Simulation summary

the gas-phase dissociative ionization e⁻ + OsMe4 → OsMe3 + CH3⁺ + 2 e⁻ was studied in CCSD(T)//ωB97X-D3(BJ) (remark: not checked against measurements), where its thermochemical threshold at 0 K equals 12.78 eV.
The reaction Zr-O + HCl → Zr-Cl + H-O of one molecule with one Zr-O bond in a-ZrO2 (a single typical 2.18 Å bond between the attacked Zr (bound to 7 O) and the leaving O (bound to 3 Zr, angles to the bond 102° and 103°)) was studied in r²SCAN on r²SCAN+rVV10 geometries (remark: the same calculation in r2SCAN+rVV10 missed its lab check on reaction energies; a learned potential made the glass; other bonds change too; the search is unsure in glasses with a metal; the molecule splits at another bond first; the attacked bond doesn't fully break), where its reaction energy ΔE referenced to the isolated molecule and the bare glass, negative if favorable equals 1.36 eV.
Within rev-vdW-DF2, substitutional Co on the W site in freestanding 2H-WSe2 monolayer (remark: not checked against measurements) is found to have a formation energy for charge state q = 0, with μ_Co from hexagonal close-packed Co and μ_W from body-centered cubic W of 2.99 eV.
Within DFT-HSE06, the boron–boron complex (B_Ga–B_Ga) in hexagonal GaN (charge +1, spin 1/2, about C1 symmetry, nucleus: B with 3 N at 1.52 to 1.53 Å, part of the defect, 2.92 Å from the atom with the most spin) is found to have a boron-11 quadrupole coupling constant (QCC) of 3.64 MHz, a η of 0.02, a local spin population from Voronoi analysis of 0.002 electrons and a p-projected spin magnetization within the atom's PAW sphere of -0.003 electrons.
Within rev-vdW-DF2, NO* on Si-terminated tetragonal MoSi2(112) (cell cross-section 1.24 nm^2) (remark: the surface itself rearranges; at best metastable in rev-vdW-DF2; a forced packing, past saturation) is found to have a work function for an areal density of 10.5 adsorbates per nm² of 6.09 eV and a Δq_Bader per adsorbate (mean, negative for electron gain) at 10.5 nm⁻² of -2.19 e.
Within HSE06-D3(BJ)//r²SCAN+rVV10, the etch step *OH + *OH → *O + H2O(g) (H2O forming from OH and a neighbouring OH; once the site has reacted with 2 HCl) on clean α-Al2O3(0001) (1.37 nm^2 surface supercell) (remark: not checked against measurements; the initial surface may have a lower form) is found to have a forward activation energy of 1.51 eV, an energy barrier of the back reaction from the adsorbed products of 0.04 eV and an overall activation barrier including product desorption (maximum energy increase from any state to a subsequent one) of 2.81 eV.
the gas-phase reaction IrH(PF3)4 → Ir(PF3)4 + H was studied in a collision-limit estimate on r²SCAN-D4//PBE0-D3(BJ) with Lindemann falloff (remark: not checked against measurements), where its log₁₀ k_ub (s⁻¹), upper bound at T = 300 °C and p(N2) = 100 Pa equals -12.6.
Within PBE0-D3(BJ)//ωB97X-D3(BJ), the gas-phase dissociative electron attachment e⁻ + borazine → H5B3N3⁻ (SMILES [B]1NBNBN1) + H (remark: not checked against measurements) is found to have a thermochemical threshold at 0 K of 4.34 eV.
an Al atom dissolved interstitially in amorphous Ga2O3 (Fermi energy at midgap) was studied in DD-PBE0 on r²SCAN geometries (remark: not checked against measurements; a learned potential made the glass), where its preferred charge state equals 3 e.
Within r²SCAN on r²SCAN+rVV10 geometries, a Hf atom (in HHfI2O; bonded to O and 2 I, and to 2 O of the surface) of the adsorbed product of the step O-HfI3* + H2O → O-HfI2(OH)* + HI (earlier: HfI4 binds at O-H and loses I as HI) on α-cristobalite SiO2(101) with 4.9 single silanols per nm² (coverage 0.61 per nm²) (remark: the product may have lower forms) is found to have a Bader charge on Hf in the ground state of 2.39 e, a final-state Bader charge of Hf, including the core-hole charge of 2.35 e and an adsorbate's uptake of Bader electrons in response to core ionisation (overstates the charge transfer) of 0.28.
the reaction TiNI* + H* → TiN* + HI* on N/Ti-terminated TiN(100) was studied in optB88-vdW//rev-vdW-DF2 (remark: this method puts whole depositions too far uphill), where its reaction energy at infinite separation of the adsorbed species equals 2.30 eV.
Within harmonic transition-state theory on r²SCAN+rVV10//rev-vdW-DF2, the reaction C2* → 2 C* on Al-terminated Al3Ti(110) (remark: the same calculation in rev-vdW-DF2 missed its lab check on barriers; the saddle has no imaginary mode on a rigid slab) is found to have a log10 k_f(200 °C) in s⁻¹ of -2.3, a log10 k_f(300 °C) in s⁻¹ of 0.3, a log10 k_f(400 °C) in s⁻¹ of 2.1 and a log10 of the reverse rate constant in s⁻¹ at 300 °C, per site at unit coverages of 6.3.
An O atom (neighbours Ga at 1.89 Å (which has 5 O), Zn at 1.91 Å (4 O), In at 2.02 Å (5 O)) in amorphous InGaZnO4 (non-defective cell, melt-quench realization 7, spectrum broadened by 1 eV, photon energies calibrated using the experimental ZnO peak) was studied in r²SCAN with half a core hole (remark: not checked against measurements; a learned potential made the glass), where its maximum cross-section σ_max of the 1st of 3 O K-edge absorption peaks equals 0.70 Mb, its oxygen K-edge photoabsorption cross section at peak 2 of 3 equals 0.95 Mb and its O K-edge XANES peak cross-section (peak 3 of 3) equals 1.03 Mb.
gaseous SnCl2I2 (name: dichlorodiiodotin) was studied in ωB97M-V//ωB97X-D3(BJ), where its energy change of the cation on relaxation from the neutral geometry equals -0.60 eV and its anion relaxation energy (E_relaxed − E_neutral geometry) equals -1.11 eV.
An isolated 0.22 nm thick (0001) slab of hexagonal NbSi2 (No. 180) (1-atomic-layer slab, [11-20] transport direction, 300 K) was studied in DFT-r2SCAN (remark: not checked against measurements; magnetic here, unlike the bulk, perhaps spuriously; another spin state competes), where its ballistic electrical conductance per unit width with a rigid -0.2 eV shift of the Fermi level equals 4.31 G₀/nm, its ballistic electrical conductance per unit width with a rigid -0.1 eV shift of the Fermi level equals 4.57 G₀/nm, its ballistic electrical conductance per unit width with a rigid +0.1 eV shift of the Fermi level equals 5.03 G₀/nm and its ballistic electrical conductance per unit width with a rigid +0.2 eV shift of the Fermi level equals 5.36 G₀/nm.
wz-GaN with Si and compensating vacancies on 6.25% and 2.08% of the cation lattice sites, respectively (zero stress, one Ga44Si3N48 SQS supercell, coherent switching path through the planar layered-hexagonal structure) was studied in r²SCAN+rVV10, where its average volume per cation in the transition-state structure equals 21.90 Å3, its c/a ratio in the transition-state geometry equals 1.438 and its calculated bandgap (at the transition state) equals 1.77 eV.
Within HSE06 on r²SCAN+rVV10 geometries, a vacuum-separated Hf0.5Zr0.5O2 (010) slab containing 6 cation planes and constructed from the non-centrosymmetric orthorhombic structure (space group Pca2_1) (polarization along the c axis, alternating Hf/Zr layers, coverage of 4 H2O per 27 Å² on each surface) (remark: not checked against measurements; some molecules are loosely bound and turn easily; sensitive to the arrangement of H; the k-mesh can miss a band edge) is found to have a depth of the bulk conduction band minimum below the mean vacuum level of the two faces of 2.90 eV.
Within r²SCAN+rVV10//rev-vdW-DF2, Ta((CH3)3CNH)(NH3) adsorbed on N-terminated ε-TaN(10-11) (remark: the same calculation in rev-vdW-DF2 missed its lab check) is found to have a formation energy relative to Ta(s), CH4(g), NH3(g) and H2(g) of 0.51 eV.
Within HSE06-D3(BJ)//r²SCAN+rVV10, the reaction O-H* + Hf(MeCp)2Me(OMe) → O-Hf(MeCp)2Me* + MeOH (Hf(MeCp)2Me(OMe) = methoxo(methyl)bis(methylcyclopentadienyl)hafnium) at a full inhibitor layer of butanethiol (bound by BuSH + OH* → C4H9S* + H2O; 3.3 per nm²) on OH-terminated amorphous HfO2 (6.7 OH nm⁻²) (simulation cell cross-section 1.19 nm²) (remark: not checked against measurements; a surface atom is drawn up, over an unknown barrier; an unconfirmed saddle; one patch of a glass that a learned potential made) is found to have an E_TS − E(separated reactants) of 0.64 eV, a reaction barrier from the adsorbed state of 1.73 eV and an increase in TS energy caused by the inhibitor, relative to the uninhibited surface, each at its best site of 1.49 eV.
P42/nmc-phase HfO2 whose cation sites are 6.25% Al and whose O sites are 1.56% vacant, the vacancies compensating the dopant (polar-phase (111) in-plane lattice, ε_∥ = -3%, this phase in its lowest-energy epitaxial orientation, single quasirandom Hf30Al2O63 supercell) was studied in DFT (LDA) (remark: the same calculation in r2SCAN+rVV10 missed its lab check; the tetragonal cell is distorted, and is tetragonal only on average), where its energy relative to the antipolar Pbca film equals -33.6 meV per formula unit.
Within r²SCAN on HSE06 geometries, the vacancy–titanium complex (V_N–Ti_Si) in beta-N4Si3 (charge state 0, total spin 1/2, N site with CN = 3 (avg. N–Si 1.73 Å), point group ≈ Cs) is found to have a summed spin population Σρ(N) of 0.18 electrons, a summed spin population Σρ(Si) of 0.26 electrons and a summed spin population Σρ(Ti) of 0.57 electrons.
the product complex of the gas-phase protolysis Ni(CH2CHCH2)Cp + HI → Ni(CH2CHCH2)I + CpH (singlet) was studied in PW6B95-D3(BJ)//ωB97X-D3(BJ) (remark: not checked against measurements), where its enthalpy at 298 K with respect to the infinitely separated reactants equals -56.0 kJ mol⁻¹.
monoclinic Te3Zr (No. 11) (r2SCAN-optimized geometry with lattice parameters b < a < c) was studied in r²SCAN + Boltzmann transport with a constant relaxation time (remark: this method missed its lab check on Hall coefficients for a constant mean free path; without dispersion, so weakly bound layers or chains may lie too far apart; a component's sign depends on the scattering that is assumed; so anisotropic that a polycrystal's value can lie far from the mean; numerically unsure, as it hardly conducts in one direction), where its ordinary R_H at 295 K (low-field limit, directional average, negative if electron-like) equals -12.8 ×10⁻¹⁰ m³/C.
A full inhibitor layer of butylsilane (bound by SiH3(nBu) → SiC4H10* + H2) on bare Ru(0001) (1.57 nm² cell, 6.3 molecules per nm²) was studied in rev-vdW-DF2//r²SCAN+rVV10 (remark: r2SCAN+rVV10 missed its lab check on layers' densities and losses; some protons have moved), where its mean reaction energy, ΔE_rxn, per molecule equals -2.13 eV and its reaction energy for re-adsorption of the most weakly bound molecule equals -1.51 eV.
Within r²SCAN+rVV10//rev-vdW-DF2, CHC* dissociation into CH* and C* on the Hf/N-terminated HfN(100) surface (remark: the same calculation in rev-vdW-DF2 missed its lab check; the program warned about an electronic state) is found to have an activation energy from the adsorbed reactant of 2.67 eV.
Glide by [0001] on the (11-20) slip plane of hexagonal B2Zr (No. 191) (cut between adjacent atomic planes with a spacing of 1.58 Å) was studied in RPBE on r²SCAN geometries (remark: not checked against measurements), where its unstable stacking fault energy γ_usf with relaxation only normal to the slip plane equals 3210 mJ/m².
Within HSE06//r²SCAN+rVV10, NH2/NH3-terminated AlN(0001) (3:1, one ligand on every top Al) after NH2-to-Cl exchange at 1.0 sites/nm² (1.00 nm^2 surface supercell) (remark: the polar slab has an unscreened field) is found to have a ΔV_vac relative to the unmodified surface, referenced to the bulk-like potential in the slab interior of 0.54 eV.
Within LAK on r²SCAN geometries, an O atom (bonded to 1 In, 1 Ga and 1 Zn; 3.79 Å from the defect) at interstitial H (charge -1; as H on metal; nearest metals Ga at 1.6 Å, Zn at 2.1 Å, Ga at 2.7 Å, Ga at 3.1 Å and Ga at 3.2 Å) in amorphous InGaZnO_x (In/Ga/Zn molar ratio 1/2/1) (remark: such values missed their lab check; a learned potential made the glass; usually not the lowest form at this charge; includes a lasting rearrangement of the glass) is found to have a nuclear quadrupole coupling constant C_Q of ¹⁷O of 5.27 MHz.
O_i near the a-HfO2/a-In3GaZn2O8 interface (0.4 Å into the amorphous In3GaZn2O8 from interface 1, bonded to 1 Hf + 1 O + 2 Zn at charge 0, bonded to 2 In + 2 Zn at charge -2) was studied in HISS (remark: one site in one model; a metastable level in HSE06; not converged with the cell's size; the same calculation in HSE06 missed its lab check), where its thermodynamic charge-state transition energy (-1/-2) measured from the valence band top of amorphous In3GaZn2O8 equals 1.48 eV.
Al/Nb co-substituted Pca2₁ HfO2 (Al on 6.25% of cation sites, Nb on 6.25% of cation sites) (zero stress, single Hf28Al2Nb2O64 SQS cell, homogeneous polarization switching with polar and spacer layers interchanged) was studied in DFT-PBEsol (remark: the same calculation in r2SCAN+rVV10 missed its lab check; real films switch at far lower fields), where its E_c (intrinsic, max. path slope, forward) equals 11.2 MV/cm and its backward intrinsic coercive field (maximum-slope estimate from the switching path) equals 11.1 MV/cm.
Within optB88-vdW//rev-vdW-DF2, SiH2I2 on the silicon-terminated (021) surface of C49-phase TiSi2 (lattice parameters a < c < b) (remark: the same calculation in rev-vdW-DF2 missed its lab check on binding energies) is found to have a ΔG_ads (harmonic approximation, 200 °C, 10 Pa) of 0.69 eV, a ΔG_ads (harmonic approximation, 300 °C, 10 Pa) of 0.95 eV and a ΔG_ads (harmonic approximation, 400 °C, 10 Pa) of 1.20 eV.
The etch step *MoBr3 + *Br → MoBr4(g) (the Mo is an adatom, and takes Br from the terrace) on Mo(110) with 3.6 Br per nm² on its terrace (1.12 nm² cell) was studied in r²SCAN+rVV10, where its zero-point correction to the activation barrier (from an intermediate) equals 0.00 eV.